Simulation summary

| Formula | Case | Method | Remark | Result |
|---|---|---|---|---|
| a shorted capacitor of tetragonal (P4mm) PbTiO3 (001) between Pt(001) electrodes | 17 cation planes thick, ending in PbO, at -2% biaxial strain, fcc Pt strained to fit the film, abrupt single-domain model, at the interface that the polarization points away from | r2SCAN+rVV10 | not checked against measurements | 2D density of O(film)···Pt(electrode) close contacts 6.9 per nm²; shortest O(film)–Pt(electrode) distance 1.97 angstrom; average length of interfacial contacts between O atoms of the film and Pt atoms of the electrode 1.97 angstrom; 2D density of Pb(film)···Pt(electrode) close contacts 6.9 per nm²; shortest Pb(film)–Pt(electrode) distance 2.81 angstrom; average length of interfacial contacts between Pb atoms of the film and Pt atoms of the electrode 2.81 angstrom |
| a shorted capacitor of tetragonal (P4mm) BaTiO3 (001) between Pt(001) electrodes | 9 cation planes thick, ending in BaO, fcc Pt strained to fit the film, abrupt single-domain model, at the interface that the polarization points away from | r2SCAN+rVV10 | not checked against measurements | 2D density of O(film)···Pt(electrode) close contacts 6.4 per nm²; shortest O(film)–Pt(electrode) distance 2.08 angstrom; average length of interfacial contacts between O atoms of the film and Pt atoms of the electrode 2.08 angstrom; 2D density of Ba(film)···Pt(electrode) close contacts 31.8 per nm²; shortest Ba(film)–Pt(electrode) distance 2.90 angstrom; average length of interfacial contacts between Ba atoms of the film and Pt atoms of the electrode 3.57 angstrom |
| Pca2_1 Hf0.5Zr0.5O2(111) ferroelectric capacitor with Pt(111) electrodes under short-circuit boundary conditions | 6 cation planes thick, ordered alloy, fcc Pt strained to fit the film, abrupt single-domain model, polarization counted from cubic fluorite, at the interface that the polarization points away from | r2SCAN+rVV10 | not checked against measurements; an electrode reconstructed | 2D density of O(film)···Pt(electrode) close contacts 6.6 per nm²; shortest O(film)–Pt(electrode) distance 2.02 angstrom; average length of interfacial contacts between O atoms of the film and Pt atoms of the electrode 2.10 angstrom; 2D density of Hf(film)···Pt(electrode) close contacts 15.5 per nm²; shortest Hf(film)–Pt(electrode) distance 3.05 angstrom; average length of interfacial contacts between Hf atoms of the film and Pt atoms of the electrode 3.49 angstrom |